Formula, Space group, Method, Modulus of rigidity (G) [GPa], Modulus of elasticity [GPa], Poisson ratio (ν), Crystallographic density D_x [g/cm^3], Bulk modulus under hydrostatic loading [GPa], Universal anisotropy index A^U
Zr4IrPd3, Pm, r²SCAN, 37.1, 103, 0.39, 9.64, 147, 1.2
intermetallic Ag2Au7, "P-31m, No. 162", r²SCAN, 22.9, 65.3, 0.42, 16.9, 143, 1.1